Simulation summary

r2SCAN+SOC run on Bi₃La₃SeTe₂Y₃ (space group Cm), external pressure of 2 GPa finished: DOS within ~0.4 eV of E_F = 0.455 states/eV per atom
r2SCAN-L run on ordered TiTaSi₀.₂₅Ge₀.₇₅ (space group Amm2) finished: DOS within ~0.4 eV of E_F = 0.628 states/eV per atom
HISS run on InNbTi₂ (space group Cmmm) finished: DOS within ~0.4 eV of E_F = 0.680 states/eV per atom
DFT-LDA run on ordered Hf₀.₂Ti₀.₈S₀.₈Se₁.₂ (space group P3m1), uniaxial [11̄00] strain of -3.6%, laterally clamped finished: DOS within ~0.4 eV of E_F = 0.348 states/eV per atom
r2SCAN meta-GGA run on Ge₃PbSi₃Sn (space group Pm) finished: DOS within ~0.4 eV of E_F = 0.061 states/eV per atom
DFT-LDA run on ordered Zr₂Se₀.₅S₀.₅ (space group C2/m) finished: DOS within ~0.4 eV of E_F = 0.639 states/eV per atom
DFT (PBEsol) run on O₁₂SbY₆ (space group R3̄) finished: DOS within ~0.4 eV of E_F = 0.549 states/eV per atom, Hill shear modulus = 65.06 GPa, Young's modulus E in the Hill approximation = 171.5 GPa, elastic stiffness coefficient c11 = 250.6 GPa, elastic stiffness coefficient c12 = 126.2 GPa, elastic stiffness coefficient c13 = 97.02 GPa
PBEsol+SOC run on TiVNb2O8 (space group Immm) finished: DOS within ~0.4 eV of E_F = 0.484 states/eV per atom, largest on-site spin moment = 1.842 μ_B, maximum on-site orbital magnetic moment (absolute value) = 0.051 μ_B
HISS run on Al₆AsSbTe₄ (space group C2/m) finished: DOS within ~0.4 eV of E_F = 0.234 states/eV per atom, ΔE_mix vs. Immm Al₃SbTe₂ and Immm Al₃AsTe₂ = 2.252 meV/atom
OFR2 run on CoNi2MgC (space group P4/mmm) finished: DOS within ~0.4 eV of E_F = 0.643 states/eV per atom
GFN1-xTB (tight binding) run on Nb₂PtS₈Ti (space group P3m1), under biaxial strain of +1.2% in the (0001) plane (remark: doubtful: it relaxed to a cell whose proportions differ from the given one's by over 8%) finished: DOS within ~0.4 eV of E_F = 1.053 states/eV per atom, strain energy per atom = 1.578 meV/atom, average in-plane stress (tensile positive) = 1.134 GPa
BEEF-vdW run on AgGeSeS2 (space group C2/m) finished: DOS within ~0.4 eV of E_F = 0.438 states/eV per atom
r2SCAN+SOC run on Au₄Ba₂GaIn₂Zn (space group C222) finished: DOS within ~0.4 eV of E_F = 0.519 states/eV per atom, ΔE_mix vs. I4̄m2 BaAu₂ZnIn and I4̄m2 BaAu₂GaIn = 1.666 meV/atom
r2SCAN+rVV10 run on AsS₂Ti₂ (space group C2/m) finished: DOS within ~0.4 eV of E_F = 0.712 states/eV per atom
TM run on Ir10NiAg (space group I4/mmm) finished: DOS within ~0.4 eV of E_F = 1.011 states/eV per atom
HISS run on NaCl-type indium arsenide finished: DOS within ~0.4 eV of E_F = 0.386 states/eV per atom, largest normal-mode wavenumber at the simulation cell's Brillouin-zone center = 169.5 cm-1
HSE06 hybrid DFT run on Mo3Rh5 (space group Amm2) finished: DOS within ~0.4 eV of E_F = 0.544 states/eV per atom
DFT-LDA run on L10 MnPd, -1.5% [110] uniaxial strain finished: DOS within ~0.4 eV of E_F = 0.648 states/eV per atom, largest on-site spin moment = 3.467 μ_B, strain energy per atom = 1.989 meV/atom, uniaxial stress (tension positive) = -2.951 GPa; vs observed: unstrained MnPd (CuAuI type, P4/mmm): ordered moment = 4.4 μB (for Mn, 298 K, neutron diffraction)
DFT (PBEsol) run on AsLaZn (space group Cmcm) finished: DOS within ~0.4 eV of E_F = 0.381 states/eV per atom
DFT-LDA run on CuPd₂V (space group P4/mmm) finished: DOS within ~0.4 eV of E_F = 0.832 states/eV per atom
PBEsol+D3(BJ) run on Cu₃Ga (space group Pm3̄m) finished: DOS within ~0.4 eV of E_F = 0.297 states/eV per atom
r2SCAN meta-GGA run on Mg₂NiSc₂ (space group Fmmm) finished: DOS within ~0.4 eV of E_F = 0.598 states/eV per atom
BEEF-vdW run on AsBr₂La₂ (space group C2/m) finished: DOS within ~0.4 eV of E_F = 0.461 states/eV per atom
DFT (PBEsol) run on B₈Ta₃Zn (space group P6/mmm) finished: DOS within ~0.4 eV of E_F = 0.237 states/eV per atom
HSE06 hybrid DFT run on La2AlGa (space group C2) finished: DOS within ~0.4 eV of E_F = 0.757 states/eV per atom
DFT (PBEsol) run on Ca2Co2CSi (space group C2/m) finished: DOS within ~0.4 eV of E_F = 0.411 states/eV per atom
r2SCAN meta-GGA run on BaCa₂MgSr₂ (space group I4̄m2) finished: DOS within ~0.4 eV of E_F = 1.166 states/eV per atom, largest normal-mode wavenumber at the simulation cell's Brillouin-zone center = 179.1 cm-1, ΔE_mix vs. P4/mmm BaCa₄Mg and P4/mmm BaSr₄Mg = 8.108 meV/atom
BEEF-vdW run on NbSc₄Si₄V₃ (space group I4̄2m) (remark: doubtful: the cell isn't fully relaxed) finished: DOS within ~0.4 eV of E_F = 0.766 states/eV per atom, spin polarisation near the Fermi level = 2.45 %, largest on-site spin moment = 0.234 μ_B
r2SCAN meta-GGA run on CoPtNi2 (space group F222) finished: DOS within ~0.4 eV of E_F = 0.959 states/eV per atom, spin polarisation near the Fermi level = -69.97 %, largest on-site spin moment = 2.059 μ_B
r2SCAN+SOC run on WTeSe4 (space group P2/m) finished: DOS within ~0.4 eV of E_F = 0.440 states/eV per atom
DFT-LDA run on In₃NP₂Sc₆ (space group C2/m) finished: DOS within ~0.4 eV of E_F = 0.540 states/eV per atom
HSE06 hybrid DFT run on ordered AgGeSiAs₂.₅P₀.₅ (space group P1) finished: DOS within ~0.4 eV of E_F = 0.091 states/eV per atom, ΔE_mix vs. Cm AgGeSiP₃ and Cm AgGeSiAs₃ = 7.130 meV/atom